First-principles data

Task: estimate the PBEsol result for Ti/Al(111) (single adatom, B step, triangular microfacet) (remark: the same calculation in r2SCAN+rVV10 missed its lab check on barriers; the adatom is metastable, as it's lower once it enters or rearranges the surface; functionals disagree on its spin).
Answer: Ed for hopping along the lower side of the step edge 0.185 eV, Ea for step descent by hopping (initial state at the upper step edge) 0.742 eV and exchange barrier for interlayer transport down the step, measured from the upper-edge site 0.062 eV

Q: What does PBEsol give for a single Mo atom adsorbed at an A-type, square-microfaceted step of Ti(0001) (remark: the same calculation in r2SCAN+rVV10 missed its lab check on barriers; the adatom is metastable, as it's lower once it enters or rearranges the surface; it may sink or react before it hops)?
A: The Ed for hopping along the lower side of the step edge is 0.445 eV, the Ea for step descent by hopping (initial state at the upper step edge) is 1.758 eV and the exchange barrier for interlayer transport down the step, measured from the upper-edge site is 0.093 eV.